| formula | space group | method | remark | heat of formation [eV/atom] |
|---|---|---|---|---|
| TiIr3Si3Ge | Pm | PBEsol | doubtful: it includes the strain energy of another functional's geometry | -0.59 |